Task: estimate the GGA-PBEsol result for PdTeIBr in P21/m (remark: doubtful: it includes the strain energy of another functional's geometry).
Answer: ΔE_mix vs. P21/m PdTeI₂ and P21/m PdTeBr₂ 11.77 meV atom⁻¹

Task: estimate the PET-OMAD-S (machine-learned potential) result for InAgCa₂Se₄ in I4̄2m, tetragonal.
Answer: atomic volume 31 Å^3/atom